DFT results

[HSE06 hybrid DFT] Fe₂NbBr₈ in C2/m, no. 12: calculated minimum direct band gap = 1.57 eV
[HSE06 hybrid DFT] C₈H₁₀Cd₂N₄O₁₀S in P1̄, no. 2: calculated minimum direct band gap = 5.23 eV, calculated band gap with SOC = 5.19 eV
[HSE06 hybrid DFT] Ta₂Ni₃Se₈ in Pbam, no. 55: calculated minimum direct band gap = 1.07 eV, calculated band gap with SOC = 0.86 eV, calculated minimum direct band gap with spin-orbit coupling = 1.03 eV
[HSE06 hybrid DFT] YSbBr₆ in C2, no. 5: calculated minimum direct band gap = 3.84 eV, calculated band gap with SOC = 3.49 eV, calculated minimum direct band gap with spin-orbit coupling = 3.56 eV
[HSE06 hybrid DFT] GaAlBr4 in Pnna: calculated minimum direct band gap = 4.75 eV, calculated band gap with SOC = 4.62 eV
[r2SCAN+U] FeTiF6 in P-1: calculated minimum direct band gap = 1.58 eV
[HSE06 hybrid DFT] KTlVCl4 in I4mm: calculated minimum direct band gap = 3.82 eV, calculated band gap with SOC = 3.56 eV
[HSE06 hybrid DFT] K₂LiScBr₆ in Fm3̄m, no. 225: calculated minimum direct band gap = 4.33 eV, calculated band gap with SOC = 4.22 eV, calculated minimum direct band gap with spin-orbit coupling = 4.22 eV